First-principles data

SiCl4 on unpassivated GaN(10-10) (adsorbed as the whole molecule, 1.01 per square nanometre) was studied in rev-vdW-DF2//r2SCAN+rVV10 (remark: not checked against measurements; at best metastable, as a reacted form is lower in r2SCAN+rVV10), where its adsorption energy (negative if bound) equals -0.53 eV.

Within ωB97M-V/SMD//B3LYP-D4, Si-Si scission by HF2⁻(aq) (Si model cluster: Si(SiH3)2(OH)-SiH3) (microsolvated by 6 extra waters, 1 mol/L etchant, associative route) (remark: this method missed its lab check; the change with temperature is unreliable) is found to have a ΔG‡(80 °C, largest rise from reactants or any earlier minimum) of 94.3 kJ mol⁻¹ and a base-10 logarithm of the per-bond Eyring rate in s⁻¹ at 80 °C and an etchant concentration of 1 mol L⁻¹ of -1.1.

the (33-67)[1-100] symmetric tilt grain boundary of hcp Ru was studied in PBEsol + Landauer transport (remark: the same calculation in r2SCAN missed its lab check), where its area-specific resistance equals 0.554 fΩ m², its mean electron reflection probability equals 48.5 % and its Landauer conductance per unit cross-sectional area equals 0.8759 ×10¹⁵ S/m².

the reaction CH2* → CH* + H* on Ir(111) precovered with 7.8 CH per nm² (1.03 nm² cell) was studied in r2SCAN+rVV10//rev-vdW-DF2 (remark: the same calculation in rev-vdW-DF2 missed its lab check on clean surfaces' barriers), where its forward activation barrier from the adsorbed reactant equals 0.21 eV and its activation energy of the reverse reaction from the separately adsorbed products equals 0.54 eV.

Within DFT-HSE06, N on O's site in a stack of amorphous HfO2 between TaN(001) electrodes (2.1 Å from the electrode's outer plane at interface 1, at a site bonded to 3 Hf + 1 Ta, 8.0×10¹³ per cm²) (remark: one site in one model; not checked against measurements) is found to have an E_f at the electrode's EF (N2 and O2 molecule references) of 2.37 eV.

Within LAK on r2SCAN geometries, an O atom (bonded to 3 Zn; 3.76 Å from the defect) at interstitial H (charge -1; as H on metal; nearest metals Ga at 1.6 Å, Zn at 2.1 Å, In at 2.7 Å, Zn at 3.2 Å and Ga at 3.3 Å) in non-crystalline In–Ga–Zn oxide with [In]:[Ga]:[Zn] = 1:3:6 (remark: such values missed their lab check; a learned potential made the glass; usually not the lowest form at this charge; includes a lasting rearrangement of the glass) is found to have a ¹⁷O QCC (C_Q) of 2.88 MHz.

Cl2 adsorbed on hydroxylated wurtzite ZnO(10-10), with 3.0 terminal OH, 3.0 bridging OH and 3.0 H2O per nm² (adsorbed as the whole molecule, 0.75 per square nanometre) was studied in r2SCAN+rVV10, where its shortest Cl(adsorbate)-O(surface) bond length equals 2.26 Å, its minimum H-bond length, surface O-H···Cl (H···acceptor distance) equals 2.17 Å and its largest change in Cl-Cl bond length on adsorption equals 0.133 Å.

H2 adsorbed on a full inhibitor layer of bis(dimethylamino)dimethylsilane (bound by SiMe2(NMe2)2 + H* → SiC4H12N* + C2H7N; 3.1 per nm²) on a-Ta2O5 (4.7 OH/nm²) (lateral cell area 1.27 nm², under 10 Pa of gas) was studied in transition-state theory on HSE06-D3(BJ)//r2SCAN+rVV10 (remark: r2SCAN+rVV10 missed its lab check on layers' densities and losses; one patch of a glass that a learned potential made; the slab has a lower form), where its log10(equilibrium coverage) of the molecularly adsorbed species at 250 °C, as a fraction of sites and with reactions neglected equals -6.6.

Within r2SCAN with semicore states, a Zn atom (bonded to 4 O at 1.87 to 2.13 Å) in amorphous InGaZnO4 (quenched sample no. 8, free of defects) (remark: such values missed their lab check; a learned potential made the glass) is found to have a C_Q(⁶⁷Zn) of 29.9 MHz.

An In atom (bonded to 5 O; to 6 O without the defect; 3.70 Å from the defect) at interstitial H (charge -1; as H on metal; nearest metals Ga at 1.6 Å, Ga at 2.0 Å, Zn at 2.6 Å, Zn at 3.1 Å and In at 3.3 Å) in non-crystalline In–Ga–Zn oxide with [In]:[Ga]:[Zn] = 2:1:3 was studied in DFT-r2SCAN (remark: not checked against measurements; a learned potential made the glass; usually not the lowest form at this charge; without the cell's charged background, about 0.2 eV higher per unit of positive charge; with the core hole its sign may differ), where its initial-state indium 1s core-electron binding energy minus its mean value in the film without defects equals 0.24 eV and its initial-state In 1s core-level binding energy shift relative to the same atom in the defect-free structure equals 0.17 eV.

an O vacancy with one H inside, in amorphous InZnO (cation ratio In:Zn = 5:1) (EF at the CBM, chemical potentials referenced to ½O2 and ½H2) was studied in HISS (remark: a learned potential made the glass; not checked against measurements), where its root-mean-square deviation of the formation energy from its site average, charge +1 equals 0.34 eV.

Cleavage along the (100) plane of RuAl (ruthenium aluminide) (No. 221) (cleavage between adjacent Ru and Al planes spaced 1.49 Å apart) was studied in DFT-r2SCAN (remark: r2SCAN probably overstates the clean faces' magnetism), where its maximum atomic moment m_max at a rigid cleavage opening of 0.6 Å equals 0.57 Bohr magnetons, its maximum atomic moment m_max at a rigid cleavage opening of 0.67 Å equals 0.64 Bohr magnetons, its maximum atomic moment m_max at a rigid cleavage opening of 0.8 Å equals 0.74 Bohr magnetons, its maximum atomic moment m_max at a rigid cleavage opening of 1.05 Å equals 0.90 Bohr magnetons, its maximum atomic moment m_max at a rigid cleavage opening of 1.4 Å equals 1.07 Bohr magnetons and its maximum atomic moment m_max at a rigid cleavage opening of 1.9 Å equals 1.18 Bohr magnetons.